PBEsol run on layered hexagonal phase of AlN with a lutetium cation fraction of 33.3%, constrained to stay flat, film constrained in plane to the (0001) net of the wurtzite phase, equibiaxial strain -1%, alloy modeled by one Al32Lu16N48 SQS (remark: the same calculation in HSE06 missed its lab check) finished: theoretical E_gap (counting any defect levels) = 1.39 eV
HSE06 on r2SCAN+rVV10 geometries run on polar orthorhombic (Pca21) HfO2 with C on 3.12% of the cation sites, stress-free, one quasi-random Hf31CO64 cell, uniform polarization reversal through the tetragonal structure (remark: the tetragonal structure is distorted) finished: theoretical E_gap (at the transition state) = 6.11 eV
HSE06 on r2SCAN+rVV10 geometries run on polar orthorhombic (Pca21) Hf0.25Zr0.75O2 with Ce on 3.12% of the cation sites, stress-free, one quasi-random Zr24Hf7CeO64 cell (remark: not checked against measurements) finished: theoretical E_gap (counting any defect levels) = 4.04 eV
HSE06 run on Al,Ti-codoped polar orthorhombic (Pca2_1) ZrO2 with Al on 12.5% and Ti on 6.25% of the cation sites and compensating vacancies on 3.12% of the O sites, fully relaxed Zr26Al4Ti2O62 supercell, one special quasi-random structure (remark: not checked against measurements; the polar phase is strongly distorted) finished: theoretical E_gap (counting any defect levels) = 4.67 eV
HSE06 on r2SCAN+rVV10 geometries run on CuInP2S6-type monolayer of CuInP2Se6, relaxed from a polar start, dipole pointing up (remark: not checked against measurements; another form is lower than the polar one) finished: theoretical E_gap = 2.05 eV
LDA run on zinc blende AlN with Zn on 4.17% of the cation sites and Si on 4.17% of the cation sites, stress-free, one quasi-random Al44Zn2Si2N48 cell (remark: the same calculation in HSE06 missed its lab check) finished: theoretical E_gap (counting any defect levels) = 2.04 eV
HSE06 on r2SCAN+rVV10 geometries run on an SnS-type monolayer of SnSe, relaxed from a polar start (remark: not checked against measurements) finished: theoretical E_gap = 1.61 eV
HSE06 on r2SCAN+rVV10 geometries run on sphalerite-type AlN with Ca and V occupying 25% and 12.5% of the cation sublattice, respectively, fully relaxed Al30Ca12V6N48 supercell, one special quasi-random structure (remark: this method missed its lab check) finished: theoretical E_gap (counting any defect levels) = 1.66 eV
HSE06 on r2SCAN+rVV10 geometries run on 4-layer stack of BN in Ab Ca Ac Cb stacking, stacking listed bottom to top, anions in uppercase (remark: not checked against measurements) finished: theoretical E_gap = 5.67 eV
HSE06 on r2SCAN+rVV10 geometries run on magnesium and tantalum co-doped AlN, hexagonal BN-like polymorph with planarity enforced, 25% and 12.5% of cation sites respectively, film constrained in plane to the (0001) net of the wurtzite phase, equibiaxial strain -1%, alloy modeled by one Al30Mg12Ta6N48 SQS (remark: this method missed its lab check) finished: theoretical E_gap (counting any defect levels) = 1.60 eV
HSE06 on r2SCAN+rVV10 geometries run on P42/nmc-phase Hf0.5Zr0.5O2 whose cation sites are 12.5% Gd and whose O sites are 3.12% vacant, the vacancies compensating the dopant, Hf14Zr14Gd4O62 SQS supercell, one configuration, matched to the polar phase's (111) plane at +2% biaxial strain, own lowest-energy orientation (remark: not checked against measurements; the tetragonal cell is distorted, and is tetragonal only on average; 4f levels left out) finished: theoretical E_gap (counting any defect levels) = 5.61 eV
DD-PBE0 on r2SCAN+rVV10 geometries run on perovskite SrSnO3, (111) film at +2% biaxial strain, space group P21/c (remark: not checked against measurements) finished: theoretical E_gap = 3.76 eV
HSE06 on r2SCAN+rVV10 geometries run on w-Al0.83Sc0.17N:La with La at 4.17% of cation sites, fully relaxed Al38Sc8La2N48 supercell, one special quasi-random structure (remark: this method missed its lab check) finished: theoretical E_gap (counting any defect levels) = 4.41 eV
LDA run on tetragonal (P42/nmc) ZrO2 with Pb on 6.25% of the cation sites and compensating vacancies on 3.12% of the O sites, stress-free, one quasi-random Zr30Pb2O62 cell (remark: not checked against measurements) finished: theoretical E_gap (counting any defect levels) = 3.36 eV
HSE06 on r2SCAN+rVV10 geometries run on w-AlN:Gd with Gd at 33.3% of cation sites, (0001) thin film, in-plane biaxial strain +1%, one Al32Gd16N48 quasirandom supercell, homogeneous ferroelectric switching along the path through the planar h-BN-like configuration (remark: 4f levels left out) finished: theoretical E_gap (at the transition state) = 2.52 eV
HSE06 on r2SCAN+rVV10 geometries run on monoclinic ZrO2, space group P21/c, with La on 6.25% and Nb on 6.25% of cation sites, Zr28La2Nb2O64 SQS supercell, one configuration, matched to the polar phase's (001) plane at -2% biaxial strain, own lowest-energy orientation (remark: not checked against measurements) finished: theoretical E_gap (counting any defect levels) = 4.67 eV